DFT results

We ran RPBE ΔSCF on r2SCAN+rVV10 geometries on a Si atom (bonded to 2 F and H, and to 3 Ru of the surface) of intact adsorbed SiF2 on Ru(0001) fully covered with fcc-site H (coverage 0.99 per nm²) (remark: its lab check passed, but had no case like this; a bond of the surface opens) and found that its Si 2p3/2 core-level binding energy relative to E$_F$ (calibrated against one experimental peak) is 101.15 eV.

When a surface Si atom (bonded to 3 Co and 2 Si, and to N of the adsorbate; 0.1 Å above the adsorbate-free surface's top heavy atom; one of 3 alike) beside intact adsorbed HfCp(NMe2)3 on pristine CoSi$_2$(111) terminated by a complete Si–Co–Si triple layer (coverage 0.91 per nm²) is calculated with r2SCAN ΔSCF on r2SCAN+rVV10 geometries (remark: its lab check passed, but had no case like this; partly dissociated, with a bond stretched by over 18%), the Si 2p3/2 core-level binding energy relative to E$_F$ (calibrated against one experimental peak) is 99.39 eV, the silicon 2p3/2 core-electron binding energy shift (ΔCEBE) from the same level in the substrate is 0.00 eV, the ΔBE_initial(Si 2p3/2) vs. substrate peak is -0.08 eV and the core-hole screening contribution to the Si 2p3/2 BE shift relative to the substrate signal is 0.08 eV.

When a Si atom (in a molecule with no bond to the surface; bonded to O and 3 C) of intact adsorbed SiMe3(OEt) on hydroxylated α-Al2O3(0001), with 15.3 bridging OH per nm² (coverage 0.73 per nm²) is calculated with PBEsol ΔSCF on r2SCAN+rVV10 geometries (remark: its lab check passed, but had no case like this), the Si 2p3/2 BE (vs. E$_{vac}$ of the adsorbate-free surface, one-point calibration to experiment) is 105.67 eV.

We ran r2SCAN ΔSCF on r2SCAN+rVV10 geometries on a Si atom (bonded to 3 Cl and Si) of intact adsorbed Si2Cl6 on bare monoclinic HfO2(001) (coverage 0.95 per nm²) (remark: its lab check passed, but had no case like this; the surface is metastable, as it has a lower form; at best metastable, as a reacted form is lower) and found that its Si 2p3/2 BE (vs. E$_{vac}$ of the adsorbate-free surface, one-point calibration to experiment) is 107.46 eV.

We ran r2SCAN ΔSCF on r2SCAN+rVV10 geometries on a surface Si atom (bonded to 4 Ni and Si, and to Pt of the adsorbate; 0.1 Å below the adsorbate-free surface's top heavy atom) beside reacted Pt(MeCp)Me3 (split into C2H6Pt (on Ni and Si), C6H7 (on Ni and Si) and CH3 (on Si)) on bare Pnma-NiSi(010) (shortest cell edge along b) (coverage 0.89 per nm²) (remark: its lab check passed, but had no case like this; the thin slab distorts; the surface is metastable, as it has a lower form; other products may be lower) and found that its Si 2p3/2 core-level binding energy relative to E$_F$ (calibrated against one experimental peak) is 99.60 eV, its silicon 2p3/2 core-electron binding energy shift (ΔCEBE) from the same level in the substrate is 0.03 eV, its ΔBE_initial(Si 2p3/2) vs. substrate peak is 0.11 eV and its core-hole screening contribution to the Si 2p3/2 BE shift relative to the substrate signal is -0.08 eV.

We ran r2SCAN ΔSCF on r2SCAN+rVV10 geometries on a surface Si atom (bonded to 3 N, and to N of the adsorbate; 0.2 Å below the adsorbate-free surface's top heavy atom; Si-N 1.73 to 1.76 Å, Si-adsorbate N 1.74 Å) beside intact adsorbed SiH2(NHtBu)2 on bare β-Si$_3$N$_4$ (0001) surface (coverage 0.67 per nm²) (remark: its lab check passed, but had no case like this; the surface is metastable, as it has a lower form; partly dissociated, with a bond stretched by over 18%; at best metastable, as a reacted form is lower) and found that its Si 2p3/2 BE (vs. E$_{vac}$ of the adsorbate-free surface, one-point calibration to experiment) is 107.34 eV, its silicon 2p3/2 core-electron binding energy shift (ΔCEBE) from the same level in the substrate is 0.53 eV, its ΔBE_initial(Si 2p3/2) vs. substrate peak is 0.50 eV and its core-hole screening contribution to the Si 2p3/2 BE shift relative to the substrate signal is 0.03 eV.

We ran HSE06 ΔSCF on r2SCAN+rVV10 geometries on a surface Si atom (bonded to Cl and 3 Si, and to C of the adsorbate; 1.8 Å below the adsorbate-free surface's top heavy atom) beside intact adsorbed CH2 on Si(100)-(2×1), with one Cl on each dimer atom (coverage 0.85 per nm²) (remark: at best metastable, as a reacted form is lower) and found that its Si 2p3/2 BE (vs. E$_{vac}$ of the adsorbate-free surface, one-point calibration to experiment) is 105.78 eV and its silicon 2p3/2 core-electron binding energy shift (ΔCEBE) from the same level in the substrate is 0.71 eV.

When a Si atom (bonded to N and 3 C) of intact adsorbed SiMe3(NMe2) on bare Ta(110) (coverage 0.81 per nm²) is calculated with PBEsol ΔSCF on r2SCAN+rVV10 geometries (remark: its lab check passed, but had no case like this), the Si 2p3/2 core-level binding energy relative to E$_F$ (calibrated against one experimental peak) is 101.27 eV.

We ran PBEsol ΔSCF on r2SCAN+rVV10 geometries on a surface Si atom (bonded to 3 O, and to O of the adsorbate; 1.6 Å below the adsorbate-free surface's top heavy atom) beside reacted CO (turned into CH2NO (with NH2 from the slab, on Si)) on α-cristobalite SiO2(101) with 4.9 NH2 per nm² (coverage 0.61 per nm²) (remark: its lab check passed, but had no case like this; one of several forms of this termination; the surface is metastable, as it has a lower form; other products may be lower) and found that its Si 2p3/2 BE (vs. E$_{vac}$ of the adsorbate-free surface, one-point calibration to experiment) is 107.09 eV and its silicon 2p3/2 core-electron binding energy shift (ΔCEBE) from the same level in the substrate is 0.29 eV.

When a Si atom (in ClH2Si; bonded to 2 H and Cl, and to 2 O of the surface) of the adsorbed product of the step O-H* + SiH2Cl2 → O-SiH2Cl* + HCl on surface-hydroxylated m-ZrO$_2$($\bar{1}$11) (4.5 OH_br/nm²) (coverage 0.75 per nm²) is calculated with PBEsol ΔSCF on r2SCAN+rVV10 geometries (remark: its lab check passed, but had no case like this; the product may have lower forms), the Si 2p3/2 BE (vs. E$_{vac}$ of the adsorbate-free surface, one-point calibration to experiment) is 106.03 eV.

We ran r2SCAN ΔSCF on r2SCAN+rVV10 geometries on a Si atom (bonded to 2 H, and to 3 W of the surface) of intact adsorbed Si2H6 on bare W(110) (coverage 0.88 per nm²) (remark: its lab check passed, but had no case like this; partly dissociated, with a bond stretched by over 18%; at best metastable, as a reacted form is lower) and found that its Si 2p3/2 core-level binding energy relative to E$_F$ (calibrated against one experimental peak) is 99.94 eV.

We ran r2SCAN ΔSCF on r2SCAN+rVV10 geometries on a surface Si atom (bonded to Si and 2 Ge, and to I of the adsorbate; 0.7 Å below the adsorbate-free surface's top heavy atom) beside intact adsorbed SiH2I2 on pristine Si$_{0.5}$Ge$_{0.5}$(100) with buckled dimers in a p(2×2) arrangement (coverage 0.82 per nm²) (remark: its lab check passed, but had no case like this; one random arrangement of the alloy; at best metastable, as a reacted form is lower) and found that its Si 2p3/2 BE (vs. E$_{vac}$ of the adsorbate-free surface, one-point calibration to experiment) is 104.68 eV, its silicon 2p3/2 core-electron binding energy shift (ΔCEBE) from the same level in the substrate is 0.47 eV, its ΔBE_initial(Si 2p3/2) vs. substrate peak is 0.55 eV and its core-hole screening contribution to the Si 2p3/2 BE shift relative to the substrate signal is -0.08 eV.

When a Si atom (in C8H20N2Si; bonded to 2 N, and to 2 Ir of the surface) of reacted SiH2(NEt2)2 (split into C8H20N2Si (on Ir) and 2 × H (on Ir)) on adsorbate-free Ir(111) (coverage 0.63 per nm²) is calculated with PBEsol ΔSCF on r2SCAN+rVV10 geometries (remark: its lab check passed, but had no case like this; other products may be lower), the Si 2p3/2 core-level binding energy relative to E$_F$ (calibrated against one experimental peak) is 100.31 eV.

When a Si atom (bonded to 3 C and Cl) of intact adsorbed SiMe3Cl on adsorbate-free Pt(111) (coverage 0.94 per nm²) is calculated with r2SCAN ΔSCF on r2SCAN+rVV10 geometries (remark: its lab check passed, but had no case like this; at best metastable, as a reacted form is lower), the Si 2p3/2 core-level binding energy relative to E$_F$ (calibrated against one experimental peak) is 100.69 eV.

When a Si atom (bonded to N and 3 C) of intact adsorbed SiMe3(NMe2) on fluorinated w-ZnO(10$\bar{1}$0), 11.9 F nm⁻² (coverage 0.75 per nm²) is calculated with HSE06 ΔSCF on r2SCAN+rVV10 geometries (remark: its lab check passed, but had no case like this; the surface is metastable, as it has a lower form; a bond of the surface opens), the Si 2p3/2 BE (vs. E$_{vac}$ of the adsorbate-free surface, one-point calibration to experiment) is 107.44 eV.

When a Si atom (in H2ISi; bonded to 2 H and I, and to N of the surface) of reacted SiH2I2 (split into H2ISi (on Ga and N) and I (on Ga)) on GaN(10$\bar{1}$0) (clean surface) (coverage 1.01 per nm²) is calculated with r2SCAN ΔSCF on r2SCAN+rVV10 geometries (remark: its lab check passed, but had no case like this; other products may be lower), the Si 2p3/2 BE (vs. E$_{vac}$ of the adsorbate-free surface, one-point calibration to experiment) is 106.47 eV.

We ran HSE06 ΔSCF on r2SCAN+rVV10 geometries on a surface Si atom (bonded to 3 C, and to C of the adsorbate; 0.1 Å above the adsorbate-free surface's top heavy atom) beside reacted InMe3 (split into CH3In (on C and Si), CH3 (on Si) and CH3 (on C)) on clean hexagonal 4H-SiC(11$\bar{2}$0) (coverage 0.93 per nm²) (remark: its lab check passed, but had no case like this; other products may be lower) and found that its Si 2p3/2 BE (vs. E$_{vac}$ of the adsorbate-free surface, one-point calibration to experiment) is 105.03 eV and its silicon 2p3/2 core-electron binding energy shift (ΔCEBE) from the same level in the substrate is -0.53 eV.

When a surface Si atom (bonded to Si and 4 Ti, and to Mo of the adsorbate; level with the adsorbate-free surface's top heavy atom; one of 2 alike) beside reacted MoCl5 (split into Cl3Mo (on Si and Ti) and 2 × Cl (on Ti)) on bare (001) surface of C54-TiSi$_2$ (coverage 0.64 per nm²) is calculated with RPBE ΔSCF on r2SCAN+rVV10 geometries (remark: its lab check passed, but had no case like this; the thin slab distorts; the surface is metastable, as it has a lower form; may be in another magnetic state; other products may be lower), the Si 2p3/2 core-level binding energy relative to E$_F$ (calibrated against one experimental peak) is 98.95 eV and the silicon 2p3/2 core-electron binding energy shift (ΔCEBE) from the same level in the substrate is -0.12 eV.

When a Si atom (bonded to H and 3 Cl) of intact adsorbed SiHCl3 on adsorbate-free Rh(111) (coverage 1.01 per nm²) is calculated with r2SCAN ΔSCF on r2SCAN+rVV10 geometries (remark: its lab check passed, but had no case like this; at best metastable, as a reacted form is lower), the Si 2p3/2 core-level binding energy relative to E$_F$ (calibrated against one experimental peak) is 103.11 eV.

We ran PBEsol ΔSCF on r2SCAN+rVV10 geometries on a Si atom (in SiH3; bonded to 3 H, and to As of the surface) of the adsorbed product of the step SiH3(NiPr2) → SiH3* + NiPr2* on bare InAs(110) (coverage 0.64 per nm²) (remark: its lab check passed, but had no case like this; the product may have lower forms) and found that its Si 2p3/2 BE (vs. E$_{vac}$ of the adsorbate-free surface, one-point calibration to experiment) is 105.15 eV.

We ran r2SCAN ΔSCF on r2SCAN+rVV10 geometries on a Si atom (in SiH2; bonded to 2 H, and to 2 O of the surface) of reacted SiH2I2 (split into SiH2 (on O) and 2 × I (on Ga)) on bare β-Ga$_2$O$_3$ (010) surface (coverage 0.73 per nm²) (remark: its lab check passed, but had no case like this; the surface is metastable, as it has a lower form; other products may be lower) and found that its Si 2p3/2 BE (vs. E$_{vac}$ of the adsorbate-free surface, one-point calibration to experiment) is 108.01 eV.

When a Si atom (in SiH; bonded to H, and to 3 Co of the surface) of the adsorbed product of the step SiH2* → SiH* + H* (earlier: SiH4 dissociates at its bond to H, then the fragment gives H to the face) on adsorbate-free Co(0001) (coverage 1.19 per nm²) is calculated with PBEsol ΔSCF on r2SCAN+rVV10 geometries (remark: its lab check passed, but had no case like this; the product may have lower forms), the Si 2p3/2 core-level binding energy relative to E$_F$ (calibrated against one experimental peak) is 99.25 eV.

We ran HSE06 ΔSCF on r2SCAN+rVV10 geometries on a Si atom (bonded to 3 H and N; one of 3 alike) of intact adsorbed trisilylamine on bare Ge(100), with buckled dimers (p(2×2)) (coverage 0.78 per nm²) (remark: its lab check passed, but had no case like this; at best metastable, as a reacted form is lower) and found that its Si 2p3/2 BE (vs. E$_{vac}$ of the adsorbate-free surface, one-point calibration to experiment) is 106.43 eV.